DFT results

Compound; Symmetry; Case; Method; Remark; Result
free-standing (112̄0) film of 8 cation layers cut from hexagonal (P-3m1) La₂O₃; -; top and bottom surfaces each with 4 H₂O added per 41 Å², Miller indices of the 3.9 × 3.9 × 6.1 Å cell; r2SCAN on r2SCAN+rVV10 geometries; the same calculation in r2SCAN+rVV10 missed its lab check; "E_surf (mean of both faces, relative to the crystal and free H2O at 0 K) -0.81 J/m^2; average adsorption energy E_ads per H₂O molecule, referenced to the clean slab (negative if favourable) -1.248 eV"
a free-standing (110) film of 12 cation layers cut from anatase (I41/amd) TiO2; -; with 1 HF taken up on each face per 25 Å² cell; r2SCAN+rVV10; not checked against measurements; "E_surf (mean of both faces, relative to the crystal and free HF at 0 K) 0.21 J/m^2; average adsorption energy E_ads per HF molecule, referenced to the clean slab (negative if favourable) -2.077 eV"
free-standing (111) slab of monoclinic (P21/c) HfO₂ with 3 cation layers; -; 49 Å² surface cell, 4 × (one O swapped for 2 F) on each of the top and bottom faces; r2SCAN+rVV10; not checked against measurements; "E_surf (mean of both faces, relative to the crystal and free HF and H2O at 0 K) -0.75 J/m^2; formation energy relative to bulk monoclinic P21/c and gas-phase HF and H₂O at 0 K -380.7 meV per cation; substitution energy per O replaced with 2 F, relative to the clean slab, with HF as reactant and H₂O as by-product (negative if exothermic) -1.864 eV; ionisation potential shift relative to the clean slab (measured from the bulk valence band maximum, averaged over the two faces) 2.66 eV"
a free-standing (101) film of 5 cation layers cut from tetragonal (P42/nmc) Hf0.5Zr0.5O2; -; indexed on a 3.6 × 3.6 × 5.2 Å cell, Hf and Zr in alternate planes, bare; r2SCAN+rVV10; "not checked against measurements; it may have no barrier to the lower form; only metastable"; "E_surf (mean of both faces) 1.51 J/m^2; energy above the bulk monoclinic (P21/c) polymorph 519.0 meV per cation; energy relative to the most stable structure found for this film 9 meV per cation; magnitude of the vacuum-level step across the film 0.02 eV"
unsupported (101̄0) slab of corundum-type α-Al₂O₃ (space group R3̄c) containing 12 cation layers; -; both surfaces with 2 × (2 Cl in place of one O) per 62 Å² cell each, indexed to a 4.8 Å × 4.8 Å × 13.0 Å cell; r2SCAN on r2SCAN+rVV10 geometries; not checked against measurements; "E_surf (mean of both faces, relative to the crystal and free HCl and H2O at 0 K) 1.50 J/m^2; energy referenced to the bulk α phase (corundum structure, space group R3̄c) and free HCl and H₂O molecules at 0 K 241.0 meV per cation; substitution energy per O replaced with 2 Cl, relative to the clean slab, with HCl as reactant and H₂O as by-product (negative if exothermic) -1.720 eV; magnitude of the vacuum-level step across the film 0.00 eV"
Ir(320); Fm3̄m; vicinal to (110), no surface reconstruction; DFT (PBEsol); not checked against measurements; E_surf 3.47 J/m^2
isolated slab with 12 metal-atom layers built from bulk antipolar Pbca ZrO₂ in the (210) orientation; -; indexed with a = 10.1 Å, b = 5.3 Å, c = 5.1 Å, no adsorbates; LDA on r2SCAN+rVV10 geometries; not checked against measurements; "E_surf (mean of both faces) 1.70 J/m^2; energy above the bulk monoclinic (P21/c) polymorph 354.4 meV per cation; polymorph energy of the bulk from which the slab was cut, measured from the monoclinic (P21/c) bulk 26.4 meV per cation; magnitude of the vacuum-level step across the film 0.00 eV"
a free-standing (101) film of 6 cation layers cut from rutile (P42/mnm) GeO2; -; 2×1 cell, with 2 × (O replaced by NH) on each face per 46 Å² cell; PBEsol on r2SCAN+rVV10 geometries; not checked against measurements; "E_surf (mean of both faces, relative to the crystal and free NH3 and H2O at 0 K) 1.40 J/m^2; energy referenced to the bulk rutile-type (P42/mnm) phase and free NH₃ and H₂O molecules at 0 K 336.6 meV per cation; total-energy change per substitution of NH for O on the bare film, with uptake of NH₃ and release of H₂O (negative when energetically favoured) -0.304 eV"
a free-standing (110) film of 8 cation layers cut from cubic (fluorite, Fm-3m) CeO2; -; with 2 NH3 taken up on each face per 42 Å² cell; r2SCAN on r2SCAN+rVV10 geometries; not checked against measurements; "E_surf (mean of both faces, relative to the crystal and free NH3 at 0 K) 0.69 J/m^2; film energy relative to the bulk cubic (fluorite, Fm-3m) phase and free NH₃ molecules at 0 K 222.6 meV per cation; average adsorption energy E_ads per NH₃ molecule, referenced to the clean slab (negative if favourable) -0.692 eV"
a free-standing (0001) film of 2 cation layers cut from wurtzite (P63mc) AlN; -; 2×2 cell, with 3 × (OH⁻ added on the positive face and H⁺ added on the negative face) per 33 Å² cell; PBEsol on r2SCAN+rVV10 geometries; "not checked against measurements; it may have no barrier to the lower form; only metastable"; "E_surf (mean of both faces, relative to the crystal and free H2O at 0 K) 0.07 J/m^2; total energy minus the energies of bulk wurtzite (B4, P63mc) and isolated H₂O at 0 K 35.2 meV per cation"